Computed values

We ran DFT-r2SCAN on Cl on O's site next to Zn on Cu's site in Cu2O (Pn-3m) (remark: the host may rearrange around Cl_O–Zn_Cu(-1); the host may rearrange around Cl_O(-1)) and found that its binding energy Eb for (Cl(O)–Zn(Cu))′ from Cl(O)′ + Zn(Cu)× (energy cost of separating the pair) is 0.78 eV.